Computed values

indium monophosphide, $\mathrm{Ge_{In}}$, defects of charge +1, ignoring scattering from mobile carriers; r²SCAN + T-matrix and Boltzmann transport (remark: this method missed its lab check on dopants that give free carriers; the defect's scattering is probably a little low); defect concentration n$_d$ that lowers κ$_L$ by 10% at room temperature: 1e+19 cm⁻³; defect concentration n$_d$ that lowers κ$_L$ by 50% at room temperature: 1.5e+20 cm⁻³
C [Fd-3m], Mn on C's site, charge -1, no free-carrier scattering; r²SCAN + T-matrix and Boltzmann transport (remark: this method missed its lab check on dopants that give free carriers); defect concentration n$_d$ that lowers κ$_L$ by 10% at room temperature: 1.4e+18 cm⁻³; defect concentration n$_d$ that lowers κ$_L$ by 50% at room temperature: 2.2e+19 cm⁻³
3C-SiC [F-43m], Er on C's site, charge +3, Er relaxed off the site, like an interstitial beside a vacancy, no free-carrier scattering; PBEsol (partly with r²SCAN force constants) + T-matrix and Boltzmann transport (remark: the same calculation in r2SCAN missed its lab check on dopants that give free carriers; the defect's scattering is probably a little low; may not be converged in the phonon mesh; from a small supercell, whose images affect the defect strongly); defect concentration n$_d$ that lowers κ$_L$ by 10% at room temperature: 1.4e+18 cm⁻³; defect concentration n$_d$ that lowers κ$_L$ by 50% at room temperature: 1.9e+19 cm⁻³
aluminium nitride, $\mathrm{Ta_{Al}}$, neutral charge state, spin moment 2 μ$_B$, orientationally averaged; r²SCAN + T-matrix and Boltzmann transport (remark: this method missed its lab check; leaves out scattering by the defect's spin or reorientation); defect concentration n$_d$ that lowers κ$_L$ by 10% at room temperature: 1.3e+18 cm⁻³; defect concentration n$_d$ that lowers κ$_L$ by 50% at room temperature: 3.1e+19 cm⁻³